Computed values

At the rev-vdW-DF2 level, the reaction HfCpCl3(g) + SiH3N(CH3)2(g) → HfSi(s) + CpH(g) + CH3NCH2(g) + 3 HCl(g) (remark: this method missed its lab check, putting depositions too far uphill) shows an electronic reaction energy of 5.23 eV, a reaction free energy with each gas at 1 bar (200 °C) of 3.18 eV, a reaction free energy with each gas at 1 bar (300 °C) of 2.79 eV and a reaction free energy with each gas at 1 bar (400 °C) of 2.41 eV.
At the r²SCAN+rVV10 level, the reaction Ca-O + H2 → Ca-H + H-O of one molecule with one Ca-O bond in amorphous CaMgSi2O6 (at one 2.36 Å bond picked as typical, with the attacked Ca bonded to 6 O, and the leaving O to 1 Si, 1 Mg and 1 Ca at angles of 104° and 129° to the bond, in the product) (remark: a learned potential made the glass; other bonds change too; the attacked bond doesn't fully break) shows a Bader charge of the attacked Ca of 1.61 e, a Bader charge of the leaving O of -1.53 e, a Bader charge of the molecule's attacking H of -0.74 e and a Bader charge of the transferred H of 0.67 e.
According to r²SCAN+rVV10, polar orthorhombic (Pca21) Hf0.5Zr0.5O2 with Pr on 12.5% of the cation sites and compensating vacancies on 3.12% of the O sites (zero stress, single Hf14Zr14Pr4O62 SQS, single domain, axis 1 ∥ long axis, axis 3 ∥ P (fluorite reference)) (remark: not checked against measurements) has an elastic constant C44 of 75 GPa, an elastic constant C55 of 60 GPa and an elastic constant C66 of 96 GPa.
At the optB88-vdW//rev-vdW-DF2 level, HF* → F* + H* on Ir(100) (remark: the same calculation in rev-vdW-DF2 missed its lab check) shows an activation barrier from the adsorbed reactant of 0.45 eV and an energy of the transition state relative to the gas-phase reactant of 0.25 eV.
According to PBEsol on HSE06 geometries, an As dangling bond (backed by two Ga and one In) with added F (charge -2; 0.7 Å into the amorphous Al2O3 from the interface; nearest its centre are As at 1.5 Å, F at 1.5 Å and Al at 1.5 Å) in a stack of Al2O3-on-In0.5Ga0.5As heterostructure with (110) substrate orientation (remark: atoms' shifts narrowly missed their lab check; one small model of the interface; the alloy is an ordered stand-in; the passivant doesn't stay bonded at the defect; the defect has rebonded away from its first site) has an initial-state O 1s binding-energy shift caused by the defect (one atom 2.9 Å from the defect's centre) of -0.50 eV, an initial-state Al 2p binding-energy shift caused by the defect (one atom 3.1 Å from the defect's centre) of -0.43 eV, an initial-state O 1s binding-energy shift caused by the defect (one atom 3.1 Å from the defect's centre) of -1.02 eV, an initial-state Ga 2p binding-energy shift caused by the defect (one atom 3.1 Å from the defect's centre) of -0.42 eV, an initial-state O 1s binding-energy shift caused by the defect (one atom 3.7 Å from the defect's centre) of -0.56 eV and an initial-state Al 2p binding-energy shift caused by the defect (one atom 3.8 Å from the defect's centre, the lower in value of 2 sorts there) of -0.86 eV.
At the r²SCAN molecular dynamics level, the recoil ejection of InF from the surface of initially clean a-InGaZnO4 carrying 7.7 HF per square nanometre (outward normal recoil of the entire InF group, E = 8.361 eV (3 In-O + 2 In-F bonds to the substrate, In depth 1.80 Å from the topmost atom), 1.16 nm² lateral cell, 0 K, 1 trajectory, ejected fragment = kicked atoms + ligands carried along − any that split off) (remark: may be off, as the trajectory didn't conserve energy well; a learned potential made the glass) shows a kinetic energy of the departing fragment along the normal (at 14.8 fs) of 7.32 eV, a kinetic energy of the departing fragment along the normal (at 32.8 fs) of 5.01 eV, a kinetic energy of the departing fragment along the normal (at 53.8 fs) of 2.62 eV, a kinetic energy of the departing fragment along the normal (at 83.8 fs) of 1.65 eV, a kinetic energy of the departing fragment along the normal (at 122.8 fs) of 0.58 eV and a kinetic energy of the departing fragment along the normal (at 181.3 fs) of 0.54 eV.
At the PBE0-D3(BJ)/SMD//B3LYP-D4 level, aqueous-phase hydrolysis of the Si–C linkage in Si(OSiH3)(OH)2-CH3, a cluster mimicking a low-dielectric-constant organosilicate, with the assistance of NH3 (3 additional explicit water molecules, 1 M etchant, associative mechanism) (remark: this method missed its lab check; the change with temperature is unreliable) shows a log10 of the Eyring rate per bond in s⁻¹ (80 °C, 1 mol/L of etchant) of -10.7.
At the r²SCAN on HSE06 geometries level, Ta on Hf's site next to interstitial H in HfZrO4 in Pc (polar orthorhombic phase, Hf and Zr in alternate (001) planes, charge +1, spin 1/2, about C1 symmetry, nucleus: O with 1 Ta at 2.05 Å, 1 Zr at 2.15 Å, 1 Hf at 2.17 Å and 1 H at 2.18 Å, 2.05 Å from the atom with the most spin) (remark: this charge is never the stable one; in a test radical the isotropic part was over 25% off the all-electron value) shows an isotropic ¹⁷O hyperfine coupling a of -0.34 MHz and an axial ¹⁷O hyperfine coupling b (A∥ = a + 2b) of -3.42 MHz.
According to r2SCAN meta-GGA, a Ga DB (As_2O back-bonded) near Al2O3/GaAs(001) with Ga termination (0.8 Å into the GaAs from interface 1, the upper cation-terminated (001) face of GaAs against Al2O3, total charge 0, reaction: among the atoms of Ga-H + HF, a step that breaks Ga-H, Al-O, Al-O, O-Al and F-H and forms Ga-O, O-Al, O-Al, Al-F, Al-F, Al-O, Al-O and H-H) (remark: one path at one site in one model; a more direct path may be much lower; the start is hardly a minimum; the products have a lower arrangement; only H's modes are counted, with one too many at the saddle; not checked against measurements) has a zero-point correction to the forward barrier (with hydrogen) of 0.001 eV, a zero-point correction to the forward barrier (with deuterium) of 0.001 eV, a zero-point correction to the reverse barrier (with hydrogen) of 0.073 eV, a zero-point correction to the reverse barrier (with deuterium) of 0.051 eV, a zero-point correction to the reaction energy (with hydrogen) of -0.072 eV and a zero-point correction to the reaction energy (with deuterium) of -0.051 eV.
According to harmonic transition-state theory on r²SCAN+rVV10//rev-vdW-DF2, the reaction Rh(C2H4)2(acac)* → Rh(CH3C(O)CHC(CH2)O)(C2H4)2* + H* on Rh(211) precovered with 5.6 Al per nm² (1.78 nm² cell, acac: acetylacetonate) (remark: the same calculation in rev-vdW-DF2 missed its lab check on clean surfaces' barriers; it may split as it lands; the slab's lower magnetic state isn't used; may be too fast, as any rise to the separated fragments isn't counted) has a log10 of the forward rate constant in s⁻¹ (200 °C) of 11.5, a log10 of the forward rate constant in s⁻¹ (300 °C) of 11.5 and a log10 of the forward rate constant in s⁻¹ (400 °C) of 11.5.
At the HSE06 hybrid DFT level, a Ge dangling bond bonded to two O atoms and one Ge atom near the interface between GeO2 and Ge(001) in model 2 (1.1 Å into the amorphous GeO2 from interface 1, total charge 0, reaction: Ge• + HCl → Ge-Cl + H) (remark: one path at one site in one model; may include a change elsewhere in the stack; not checked against measurements) shows a reaction energy from separated reactants to separated products of 1.29 eV.
At the ωB97X-D3(BJ) level, the transition state of the gas-phase silylation Mo((CH3)3CN)2Cl2 + SiH4 → Mo((CH3)3CN)2(SiH3)Cl + HCl (singlet path) shows a H-Cl distance (forming bond) of 1.47 Å and a H-Cl Mayer bond order (forming bond) of 0.54.
At the ωB97M-V/SMD//B3LYP-D4 level, the oxidation of the Si–C bond in Si(OSiH3)(OH)2-CH3 (a cluster model of a low-k organosilicate dielectric) by aqueous H2SO5 (3 extra explicit H2O, preassociated etchant at 1 mol/L, multistep oxidation) (remark: this method missed its lab check) shows an electronic energy of the reactant complex relative to the separated reactants of -47.3 kJ/mol, an electronic energy of the first transition state relative to the separated reactants (Si-O forms and H transfer) of 27.5 kJ/mol, an electronic energy of the intermediate relative to the separated reactants (adduct) of 18.7 kJ/mol and an electronic energy of the product complex relative to the separated reactants of -394.2 kJ/mol.
At the r²SCAN on HSE06 geometries level, F_O–N_O in baddeleyite (ZrO2) (charge +1, spin 1/2, on the O site with 3 Zr at a mean 2.09 Å and the O site with 3 Zr at a mean 2.09 Å, about C1 symmetry, nucleus: O with 3 Zr at 2.04 to 2.18 Å, 2.73 Å from the atom with the most spin) (remark: this charge is never the stable one; in a test radical the isotropic part was over 25% off the all-electron value) shows an isotropic ¹⁷O hyperfine coupling a of -16.5 MHz and an axial ¹⁷O hyperfine coupling b (A∥ = a + 2b) of -7.17 MHz.
At the BEEF-vdW on rev-vdW-DF2 geometries level, an ordered monolayer of the carboxylic acid C12H24O3 (R-COOH → RCOO* + H*, R = 11-hydroxyundecyl, H* on a surface anion) on bare anatase TiO2(101) (remark: this kind of calculation missed its lab check) shows a packing density with the lowest energy per molecule (out of 2.58, 3.45 and 5.17) of 3.45 molecules/nm².
According to ωB97M-V//ωB97X-D3(BJ), gaseous Sc(NEtMe)(OH) (name: (ethylmethylamido)(hydroxo)scandium) (remark: not checked against measurements) has an adiabatic ionization energy of 5.24 eV.
At the HSE06 ΔSCF on r²SCAN+rVV10 geometries level, a C atom (in C4H12NSi; bonded to 2 H, N and C; one of 2 alike) of the adsorbed product of the step SiH2(NEt2)2 → SiH2(NEt2)* + NEt2* on bare wurtzite ZnO(10-10) (coverage 0.75 per nm²) (remark: its lab check passed, but had no case like this; the product may have lower forms) shows a core-level C 1s binding energy (from the vacuum level of the adsorbate-free surface, calibrated to one measured line) of 291.46 eV.
At the r²SCAN+rVV10 level, polar orthorhombic (Pca21) ZrO2 with Sc on 12.5% of the cation sites and compensating vacancies on 3.12% of the O sites ((111) film at 0% biaxial strain, one quasi-random Zr28Sc4O62 cell, single domain, axis 1 the long one and 3 along the polarization as counted from fluorite) (remark: not checked against measurements; the polar phase is strongly distorted) shows an elastic constant C44 of 61 GPa, an elastic constant C55 of 56 GPa and an elastic constant C66 of 83 GPa.
According to r²SCAN on PBEsol geometries, randomly placed Si atoms on Al sites in CuAl2 in I4/mcm (2.9 per 100 lattice sites, or 4% of the Al sites) has a density of states at the Fermi level of 0.30 states/(eV atom).
At the r²SCAN+rVV10 level, the reaction CH3(g) + H* → CH4(g) (abstraction by a radical) at a surface C atom on H-covered diamond(110) (1.07 nm² cell) shows a Bader charge of the reacting H atom at the transition state of 0.12 e.
According to r²SCAN+rVV10 + harmonic transition-state theory on rescaled rev-vdW-DF2 geometries and vibrations, H out-diffusion at Si-terminated ZrSi2(021) (axes c < a < b, 1.6 H atoms/nm², from its most stable site 2.58 to 5.16 Å deep to that up to 2.58 Å deep, no tunneling) (remark: not checked against measurements) has a log10 of the rate constant in s⁻¹ (200 °C) of 10.6, a log10 of the rate constant in s⁻¹ (300 °C) of 11.0 and a log10 of the rate constant in s⁻¹ (400 °C) of 11.4.
According to r2SCAN meta-GGA, C-doped GaAlAs2 (P-4m2, 3.12% of As sites substituted, 6.8×10²⁰ cm⁻³) (ordered alloy phase, periodic dopants in the neutral charge state, undoped r2SCAN lattice vectors, spin-orbit effects omitted) (remark: the same calculation in HSE06 missed its lab check) has a computed change in the band gap (undoped host with as many holes in jellium) of 0.013 eV, a rise of the absorption edge (undoped host with as many holes in jellium) of 0.275 eV, an optical effective mass (undoped host with as many holes in jellium) of 0.486 m_e and a unscreened plasma energy (undoped host with as many holes in jellium) of 1.39 eV.
At the HSE06 hybrid DFT level, Hf_Al in θ-Al2O3 in C2/m (charge 0, spin 1/2, on the Al site with 6 O at a mean 1.93 Å, about Cs symmetry, nucleus: Hf with 6 O at 2.04 to 2.25 Å, part of the defect and with the most spin) (remark: hardly checked against measurements for such a metal; the orbital term is left out, and may be large; the isotropic part lacks core polarization) shows an isotropic ¹⁷⁷Hf hyperfine coupling a of 227 MHz and an axial ¹⁷⁷Hf hyperfine coupling b (A∥ = a + 2b) of -11.1 MHz.
According to ωB97M-V/SMD//B3LYP-D4, the aqueous cleavage of the Ti-O bond of Ti(OH)3-OTi(OH)3 (a cluster model of TiO2) by HF (1 further explicit water, etchant at 1 mol/L, a path on which the metal first binds the new group) (remark: this method missed its lab check; the metal has fewer neighbors than in many solids, so may react far more easily than its film; the metal may hold too few waters; ωB97M-V's barriers on metals are below measured ones; forms with a further bridge, which can be much lower, were left out) has a gas-phase electronic part of the Gibbs energy barrier at 25 °C of 63.1 kJ/mol, a continuum solvation part of the Gibbs energy barrier at 25 °C of -23.0 kJ/mol, a zero-point part of the Gibbs energy barrier at 25 °C of 10.9 kJ/mol, a thermal enthalpy part of the Gibbs energy barrier at 25 °C of -8.2 kJ/mol and an entropic (-TΔS) part of the Gibbs energy barrier at 25 °C of 16.5 kJ/mol.